DFT results

Si nitride Si-N bond cleavage by OH⁻ (Si(OH)₃-NHSi(OH)₃ cluster, aqueous phase), 3 extra explicit H2O, [etchant] = 1 M, associative pathway by ωB97M-V/SMD//B3LYP-D4 (remark: this method missed its lab check) -> product-complex free energy at 25 °C, referenced to the free reactants -61.8 kJ mol⁻¹
Hf₀.₅Zr₀.₅O₂ + 6.25 at.% Sc (cation basis), orthorhombic Pbca, antipolar, with 1.56% of O sites empty to balance the dopant charge, +3% biaxial strain relative to the polar phase's (001) plane, lowest-energy orientation for this phase, one Hf₁₅Zr₁₅Sc₂O₆₃ SQS cell by DFT (r2SCAN) (remark: not checked against measurements) -> energy relative to the polar orthorhombic Pca2_1 film -20.3 meV per formula unit